{"formula": "adsorbate-free Pt(111)", "case": "surface Pt atom (bonded to H and 9 Pt, and to Si of the adsorbate; 0.2 Å above the adsorbate-free surface's top heavy atom; one of 6 alike) beside reacted trisilylamine (split into H3NSi3 (on Pt) and 6 × H (on Pt)), coverage 0.94 per nm²", "xc": "r²SCAN ΔSCF on r²SCAN+rVV10 geometries", "remark": "its lab check passed, but had no case like this; other products may be lower", "core-level Pt 4f7/2 binding energy (from the Fermi level, calibrated to one measured line) [eV]": 71.79, "core-level Pt 4f7/2 binding-energy shift (relative to the substrate's own line) [eV]": 0.73, "initial-state part of the Pt 4f7/2 shift (relative to the substrate's own line) [eV]": 0.19, "final-state (screening) part of the Pt 4f7/2 shift (relative to the substrate's own line) [eV]": 0.54}